r²SCAN gives the rubidium silver carbide RbAgC<sub>2</sub> [P4/mmm] an E<sub>form</sub> of 0.3 eV per atom.

r²SCAN predicts that the Y-Ga compound Y<sub>3</sub>Ga<sub>8</sub> [C2/m] has a C44 of 58.4 GPa, a C55 of 55.1 GPa, a C66 of 59.1 GPa, a C15 of -4.9 GPa, a C25 of -3.0 GPa and a C35 of -7.6 GPa.

r²SCAN predicts that V2MnCoIr2Ga2 [P-4m2] has a saturation magnetisation μ_0M_s of 0.011 T and a DOS spin polarization at E<sub>F</sub> of 40 %.

r²SCAN gives the scandium nickel telluride Sc<sub>5</sub>Ni<sub>2</sub>Te [I4/mcm] a (ρλ)_max (worst transport axis) of 50.2 ×10⁻¹⁶ Ω m².

r²SCAN predicts that the Sc-Ru-Au-Zn compound ScRuAuZn [Pmmm] has a mean Bader basin volume V<sub>Bader</sub> of Sc of 9.6 Å3, a mean Bader basin volume V<sub>Bader</sub> of Ru of 19.2 Å3, a mean Bader basin volume V<sub>Bader</sub> of Au of 21.3 Å3 and a mean Bader basin volume V<sub>Bader</sub> of Zn of 12.6 Å3.

r²SCAN gives the Ca-La-Ni compound CaLa<sub>2</sub>Ni [Cmcm] a σ<sub>abs</sub>/V for a small spherical nanoparticle in water at λ = 400–700 nm of 20 μm²/μm³ and a σ<sub>abs</sub>/V for a small spherical nanoparticle in water at λ = 700–1350 nm of 5.6 μm²/μm³.

r²SCAN gives Lu2ZnO4 [C2/m] a K of 132 GPa.

r²SCAN predicts that Zn8As5P [F-43m] has a 3p orbital population per P atom (occupied states) of 4.6 and a normalized first moment of the occupied P 3p projected density of states about E<sub>F</sub> of -2.83 eV.

r²SCAN+rVV10 predicts that the cesium lead indium selenide CsPbInSe<sub>3</sub> [Cmcm] has an E<sub>form</sub> of -0.9 eV per atom.

r²SCAN predicts that the magnesium scandium hafnium sulfide MgScHfS<sub>4</sub> [Imma] has a closest Mg–S contact distance of 2.42 Å, a closest Hf–S contact distance of 2.56 Å and a closest Sc–S contact distance of 2.59 Å.

r²SCAN predicts that the barium tin germanide BaSnGe [P3m1] has a 5p orbital population per Ba atom (occupied states) of 5.9, a Ba 5p-band center vs. VBM (occupied states) of -14.34 eV, a 5s orbital population per Sn atom (occupied states) of 1.5, a Sn 5s-band center vs. VBM (occupied states) of -7.63 eV, a 5p orbital population per Sn atom (occupied states) of 3.0 and a Sn 5p-band center vs. VBM (occupied states) of -2.92 eV.

r²SCAN predicts that the rubidium barium aluminum hydride RbBaAlH<sub>6</sub> [F-43m] has a closest Al–H contact distance of 1.75 Å, a closest Ba–H contact distance of 2.85 Å and a closest Rb–H contact distance of 2.85 Å.

r²SCAN+rVV10 gives the thallium actinium telluride Tl<sub>5</sub>AcTe<sub>4</sub> [C2/m] a 5s orbital population per Te atom (occupied states) of 1.7, a Te 5s-band center vs. VBM (occupied states) of -10.34 eV, a 5p orbital population per Te atom (occupied states) of 4.4 and a Te 5p-band center vs. VBM (occupied states) of -1.69 eV.

r²SCAN gives the scandium rhodium phosphide Sc<sub>4</sub>Rh<sub>12</sub>P [Im-3m] an ε″ (interband, 3 eV) of 21 and an ε″ (interband, 5 eV) of 7.6.

r²SCAN+rVV10 predicts that the potassium lead chloride KPb<sub>2</sub>Cl<sub>6</sub> [P4<sub>2</sub>/mnm] has a free-carrier plasma frequency of 1.58 eV, a Fermi velocity v<sub>F</sub> (rms) of 3.35 ×10⁵ m/s, a ρλ of 66.5 ×10⁻¹⁶ Ω m², a minimum plasma frequency of 0.54 eV, a largest intraband plasma frequency of 1.90 eV and a product of resistivity and electron mean free path along the most favourable axis of 46.1 ×10⁻¹⁶ Ω m².

r²SCAN + spin-orbit coupling predicts that the V-Mn-Fe-Co compound VMnFeCo [F-43m] has a m<sub>L</sub>(V) with spins along the a direction of -0.020 Bohr magnetons, a m<sub>L</sub>(Mn) with spins along the a direction of 0.009 Bohr magnetons, a m<sub>L</sub>(Fe) with spins along the a direction of 0.039 Bohr magnetons and a m<sub>L</sub>(Co) with spins along the a direction of 0.057 Bohr magnetons.

r²SCAN+rVV10 gives C₆H₅AgN₂O₂S [#14] an in-plane electron mass of 8.7 m_0, an n-type DOS effective mass of 12 m_0, a N<sub>C</sub> (300 K) of 1.1e+21 per cm³, an energy separation between the two lowest conduction bands of 0.00 eV, an effective mass of holes of 4.7 m_0 and a m<sub>h</sub>* (∥ layers) of 3.9 m_0.

r²SCAN+rVV10 gives Rb<sub>2</sub>RuBr<sub>4</sub>F<sub>2</sub> [C2/m] a mean atomic volume of 28 Å^3/atom.

r²SCAN gives the Th-Mg compound Th<sub>6</sub>Mg<sub>23</sub> [Fm-3m] a N(E<sub>F</sub>) including spin-orbit coupling of 0.72 per eV per atom.

r²SCAN + spin-orbit coupling gives CsLiMgS2 [I-4m2] a VB spin splitting of 25 meV and a conduction-band spin splitting of 0.00 meV.

r²SCAN gives AcP<sub>3</sub>N<sub>6</sub> [Ibam] an E<sub>hull</sub> of 192 meV atom⁻¹, an energy of cohesion of 4.96 eV per atom, a density of 4.64 g cm⁻³ and a formation enthalpy with spin-orbit coupling of -0.716 eV per atom.

r²SCAN gives the zirconium zinc nitride Zr<sub>2</sub>ZnN [R-3m] a σ<sub>abs</sub>/V for a small spherical nanoparticle in water at λ = 400–700 nm of 18 μm²/μm³ and a σ<sub>abs</sub>/V for a small spherical nanoparticle in water at λ = 700–1350 nm of 4.5 μm²/μm³.

r²SCAN predicts that the Sr-Pd-In compound SrPd<sub>3</sub>In<sub>2</sub> [P6<sub>3</sub>/mmc] has a σ<sub>abs</sub>/V for a small spherical nanoparticle in water at λ = 400–700 nm of 33 μm²/μm³ and a σ<sub>abs</sub>/V for a small spherical nanoparticle in water at λ = 700–1350 nm of 5.1 μm²/μm³.

r²SCAN predicts that Fe2Co5Pt5 [C2/m] has a mean atomic volume of 13 Å^3/atom.